AM05 predicts that CaRh2Zn2B [#123] has a volume of 15.5 Å³ per atom.

r²SCAN gives Sr2PdPtGe6 [Amm2] a volume of 20.7 Å³ per atom.

r²SCAN predicts that SrTiSi2O7 [#63] has a volume of 12.5 Å³ per atom.

r2SCAN+rVV10+SOC predicts that ZrPt2Se4Te2 [P3m1] has a volume of 24.0 Å³ per atom.

BEEF-vdW predicts that K2CaSnS4 [P2/m] has a volume of 26.2 Å³ per atom.

MS1 gives HfTaNb [Imma] a volume of 19.4 Å³ per atom.

r²SCAN predicts that CdZn2In2O6 [#160] (at 2.5 GPa) has a volume of 13.2 Å³ per atom.

SevenNet-l3i5 (machine-learned potential) gives CoNiW2Sb4 [P-3m1] (remark: doubtful: it relaxed to a cell whose proportions differ from the given one's by over 8%) a volume of 19.0 Å³ per atom.

LDA gives MgRh2NiC [P4/mmm] (-2.4% biaxial strain in the (110) plane) a volume of 11.7 Å³ per atom.

r²SCAN gives Ni5In [P-62m] (remark: doubtful) a volume of 12.0 Å³ per atom.

r²SCAN gives Cs3OI [#221] a volume of 40.5 Å³ per atom.

revTPSS predicts that MgScCu2 [#225] has a volume of 15.9 Å³ per atom.